Calculated properties

Within LAK on r2SCAN geometries, a Zn atom (bonded to 4 O; to 5 O without the defect; 3.12 Å from the defect) at interstitial H (charge -1; as a hydroxyl; nearest metals Ga at 2.6 Å, Ga at 2.6 Å, Zn at 3.1 Å, Zn at 3.1 Å and Zn at 3.2 Å) in InGaZnO4 quenched into the amorphous state at 3 K ps⁻¹ (remark: such values missed their lab check; a learned potential made the glass; metals trap two of the electrons, and in HSE06 such forms are almost never as stable as charge +1; includes a lasting rearrangement of the glass; the sign means little, as η is near 1) is found to have a ⁶⁷Zn quadrupolar coupling constant C_Q of -29.3 MHz.
Within r2SCAN with semicore states, a Zn atom (bonded to 4 O at 1.92 to 2.03 Å) (the lower in coupling of 2 such) in a-In-Zn-O (cation ratio In:Zn = 1:3) (pristine, quenched model 3) (remark: such values missed their lab check; a learned potential made the glass) is found to have a ⁶⁷Zn quadrupolar coupling constant C_Q of 22.2 MHz.
A Zn atom (bonded to 4 O; to 5 O without the defect; 2.76 Å from the defect) at an O vacancy holding one H (charge +1; as H on metal; the missing O was bonded to 4 Zn; nearest metals Zn at 1.7 Å, Zn at 2.1 Å, Zn at 2.8 Å, Zn at 3.2 Å and Zn at 3.6 Å) in a-Ga-Zn-O (cation ratio Ga:Zn = 1:5) was studied in LAK on r2SCAN geometries (remark: such values missed their lab check; a learned potential made the glass; includes a lasting rearrangement of the glass), where its ⁶⁷Zn quadrupolar coupling constant C_Q equals 21.6 MHz.
A Zn atom (bonded to 5 O at 1.97 to 2.40 Å) in amorphous In-Zn oxide (In:Zn = 1:5) (defect-free, quenched sample 2) was studied in r2SCAN with semicore states (remark: such values missed their lab check; a learned potential made the glass), where its ⁶⁷Zn quadrupolar coupling constant C_Q equals 10.1 MHz.
A Zn atom (bonded to 4 O; 3.12 Å from the defect) at an O vacancy (charge 0; the missing O was bonded to 1 In, 1 Ga and 1 Zn; nearest metals In at 1.1 Å, Zn at 1.8 Å, Ga at 2.9 Å, Zn at 3.1 Å and Zn at 3.3 Å) in amorphous indium gallium zinc oxide with an atomic ratio of In:Ga:Zn = 1:1:4 was studied in HSE06 on r2SCAN geometries (remark: such values missed their lab check; a learned potential made the glass), where its ⁶⁷Zn quadrupolar coupling constant C_Q equals -13.3 MHz.
A Zn atom (bonded to 5 O; to 4 O without the defect; 2.49 Å from the defect) at interstitial H (charge +1; as a hydroxyl; nearest metals Ga at 2.2 Å, Zn at 2.4 Å, Zn at 2.5 Å, Zn at 2.6 Å and Ga at 2.7 Å) in a-Ga-Zn-O (cation ratio Ga:Zn = 1:1) was studied in LAK on r2SCAN geometries (remark: such values missed their lab check; a learned potential made the glass), where its ⁶⁷Zn quadrupolar coupling constant C_Q equals -22.7 MHz.
A Zn atom (bonded to 5 O at 1.99 to 2.47 Å) in amorphous indium gallium zinc oxide with an atomic ratio of In:Ga:Zn = 2:1:1 (pristine, quenched model 6) was studied in r2SCAN with semicore states (remark: such values missed their lab check; a learned potential made the glass), where its ⁶⁷Zn quadrupolar coupling constant C_Q equals -8.1 MHz.
Within LAK on r2SCAN geometries, a Zn atom (bonded to 4 O; 2.45 Å from the defect) at interstitial H (charge -1; as a hydroxyl; nearest metals Zn at 2.5 Å, In at 2.5 Å, In at 2.5 Å, In at 2.7 Å and Zn at 2.9 Å) in amorphous indium gallium zinc oxide with an atomic ratio of In:Ga:Zn = 4:2:3 (remark: such values missed their lab check; a learned potential made the glass; it may ionize in a larger cell; metals trap two of the electrons, and in HSE06 such forms are almost never as stable as charge +1) is found to have a ⁶⁷Zn quadrupolar coupling constant C_Q of 28.0 MHz.